Calculated properties

Crystal & Case & Functional & Remark & Result \\
\hline
decomposition of adsorbed CF$_{3}$C(O)$_{2}$CHC(O)CF(O)O to adsorbed CF$_{3}$C(O)$_{2}$CHCO and adsorbed OCFO on the Cu(111) surface & - & optB88-vdW//rev-vdW-DF2 & not checked against measurements & energy of reaction with all species adsorbed separately -1.13 eV \\
adsorbate-free amorphous Al$_{2}$O$_{3}$ & ligand transfer O* + NbF5 → O-NbF4* + F*, which hands F to a top Al atom (originally bonded to 3 O), surface area of 1.11 nm² per cell & RPBE//r2SCAN+rVV10 & not checked against measurements; one patch of a glass that a learned potential made & energy change from the separated reactants to the product -1.32 eV; E$_{rxn}$ at the lowest-energy site found, separated reactants → product -1.95 eV \\
the reaction SiH4* + Cl* → SiH3* + HCl* on Si-terminated Mo3Si(110) & - & RPBE//rev-vdW-DF2 & not checked against measurements & energy of reaction with all species adsorbed separately 0.95 eV \\
SiN(CH$_{3}$)$_{2}$ + H → HN(CH$_{3}$)$_{2}$ + Si (all species adsorbed on Ni-terminated δ-Ni$_{2}$Si(100), indexed with b < a < c) & - & r2SCAN+rVV10//rev-vdW-DF2 & not checked against measurements; the surface itself rearranges & energy of reaction with all species adsorbed separately -0.13 eV \\
pristine (100) surface of TiN & reaction Mo(NMe2)4 → C8H23MoN4* + H* (by C-H scission, on the surface's metal atoms; Mo(NMe2)4 = tetrakis(dimethylamido)molybdenum) at a full inhibitor layer of bis(dimethylamino)dimethylsilane (bound by SiMe2(NMe2)2 → SiC4H12N* + C2H6N*; 1.1 per nm²), A = 1.78 nm² per cell & rev-vdW-DF2//r2SCAN+rVV10 & not checked against measurements; its electronic state is in doubt; other bonds change too & reaction energy from the separated reactants to the adsorbed products 0.22 eV \\
CHNH* dissociation to HCN* + H* at the (10$\bar{1}$5) surface of ruthenium & - & RPBE//rev-vdW-DF2 & not checked against measurements & energy of reaction with all species adsorbed separately -0.37 eV \\
the reaction SiHI* → SiI* + H* on Si-terminated TiSi(210) (axes b < c < a) & - & optB88-vdW//rev-vdW-DF2 & not checked against measurements & energy of reaction with all species adsorbed separately 0.28 eV \\
reaction TiCp2* → Ti(Cp)* + (Cp)* on Si-terminated C54-TiSi2(111) & - & RPBE//rev-vdW-DF2 & this method puts whole depositions too far uphill; the surface itself rearranges & energy of reaction with all species adsorbed separately -0.58 eV \\